DFT results

With DFT-LDA, we obtain for ordered PdGeS2Te0.5Se0.5 [Cm] (remark: doubtful: it includes the strain energy of another functional's geometry) a mixing energy relative to PdGeS2Se and PdGeS2Te in the C2/m structure of 1.946 meV atom⁻¹.